## (22-1) monoclinic Hg3SeS2 surface [Cc]
r2SCAN+rVV10 results
E_surf: 0.37 J/m^2

## orthorhombic Cs2AgCl3 [Pnma]
r2SCAN+rVV10 results
ρ_calc: 3.95 g/cc
formation energy ΔE_cp relative to the most competing phases: 6 meV per atom
E_coh: 3.23 eV per atom

## hexagonal TlMoSe2 [P63/mmc]
r2SCAN+rVV10 results
shear modulus: 19 GPa
elastic modulus: 51 GPa

## Ba3Mo2O6N2 [R-3m]
HSE06 results
calculated band-gap energy: 4.35 eV

## hexagonal HfTiB4 [P6/mmm]
r²SCAN results
calculated band-gap energy: 0.00 eV

## CaPb3 [Pm-3m], (221) surface
r²SCAN results
E_surf: 0.51 J/m^2

## trigonal Zr4Pt13Au3 [P-3m1]
PBEsol results
magnetic moment: 0.00 Bohr magnetons per atom

## rhombohedral NaTa2N3 [R3m]
r²SCAN results
magnetic moment: 0.00 Bohr magnetons per atom

## wurtzite indium mononitride
r²SCAN results
ρ_calc: 6.86 g/cc
E_coh: 3.69 eV per atom
measured: density 6.78 g/cm³ (wurtzite), cohesive energy 3.86 eV per atom (heats of formation)

## TiSi2O6 [Pbcn], (110) surface
r²SCAN results
E_vac − E_VBM: 7.89 eV

## Ru3IrTe6Se2 [R-3]
r²SCAN results
bulk elastic modulus: 126 GPa

## GdCu18In9Ga8O36 [P3m1]
r²SCAN results
bulk elastic modulus: 150 GPa

## orthorhombic NbPt3 [Pmmn]
r2SCAN+rVV10 results
magnetic moment: 0.00 Bohr magnetons per atom

## (11-23) rhombohedral Mg32TeSe25S6 surface [R3m]
r²SCAN results
E_surf: 0.60 J/m^2

## rhombohedral La3HfN4 [R-3m]
r²SCAN results
surface energy γ of the lowest-energy face in its most stable termination: 0.62 J/m^2
work function Φ for the most stable facet and termination: 1.51 eV

## trigonal Li2Mo6Se3S3 [P-3]
r2SCAN+rVV10 results
bulk elastic modulus: 37 GPa

## Mg30SnTe32 [P-43m], (221) surface
r2SCAN+rVV10 results
E_surf: 0.55 J/m^2

## (110) cubic KNa7 surface [Fm-3m]
r²SCAN results
work function φ: 2.62 eV

## monoclinic Ge(SO4)2 (germanium(IV) sulfate) [P21/c]
derived from a search for surface states (r2SCAN) results
remark: may differ on a face or cut of like energy
fraction of the bulk semilocal band gap retained at the surface: 63 %

## orthorhombic Rb2GaSb2 [Pnma]
r2SCAN+rVV10 results
ρ_calc: 4.22 g/cc
formation energy ΔE_cp relative to the most competing phases: -50 meV per atom
E_coh: 2.59 eV per atom

## (10-12) hexagonal YNi3B2 surface [P6/mmm], spin-restricted
r²SCAN results
E_surf: 1.79 J/m^2

## (101) orthorhombic LuCoSi surface [Pnma]
r²SCAN results
E_surf: 1.45 J/m^2

## OsZnSi [Fdd2], (010) surface
r²SCAN results
work function φ: 4.66 eV

## (100) zinc aluminate spinel surface [Fd-3m]
r²SCAN results
E_vac − E_VBM: 6.10 eV

## orthorhombic SrHfO3 (strontium hafnium oxide) [Pnma]
r²SCAN results
ΔH_f: -3.65 eV per atom
measured: formation enthalpy -426.26 kcal/mol (298 K)

## IrCu [P63/mmc]
r²SCAN results
magnetic moment: 0.00 Bohr magnetons per atom

## tetragonal Ba3ScNbO6Br [P4/nmm]
r2SCAN+rVV10 results
area-averaged γ of the equilibrium crystal shape (ECS): 0.42 J/m^2
largest {hkl} Wulff area fraction: 73 %
crystal elongation from the Wulff construction: 1

## (NH4)6K3Mg7Ru2F27 [P-3]
HSE06 results
magnetic moment: 0.00 Bohr magnetons per atom

## niobium indium carbide MAX phase [P63/mmc]
r²SCAN results
ρ_calc: 8.21 g/cc
formation energy ΔE_cp relative to the most competing phases: -48 meV per atom
E_coh: 6.24 eV per atom
D(E_F): 0.42 per eV per atom
measured: density 8.3 g/cm³ (theoretical density from lattice parameters)

## (01-12) 15R-carborundum surface
r²SCAN results
remark: may be polar
E_surf: 3.35 J/m^2
measured: SiC (hexagonal, P63mc): mean surface energy 3 J/m²

## monoclinic Ga5IrSi3O15 [P21/m]
HSE06 results
calculated band-gap energy: 2.97 eV

## monoclinic LiCa4LaMg2S8 [C2/m]
DD-r2SCANH with spin-orbit coupling results
calculated band-gap energy: 3.91 eV